a-InGaZnO₄ (cooling rate 270 K/ps), In atom (bonded to 5 O; 3.88 Å from the defect) at an O vacancy (charge +2; the missing O was bonded to 3 In; nearest metals In at 2.3 Å, In at 2.5 Å, In at 2.7 Å, In at 3.2 Å and Ga at 3.5 Å) by LAK on r2SCAN geometries (remark: such values missed their lab check, which had only other elements; a learned potential made the glass; the sign means little, as η is near 1) -> ¹¹⁵In quadrupolar coupling constant C_Q -125 MHz